DFT results

Cd3SiO5 in P4/nmm, (101) face, half a plane of Cd termination above 2 O, from the bulk band edges / DFT-r2SCAN / ionization energy: 6.30 eV